First-principles data

## Sc3RuC4 [Immm], face: (1 1 2)
DFT-r2SCAN results
surface energy of the lowest termination of (112): 1.69 J/m²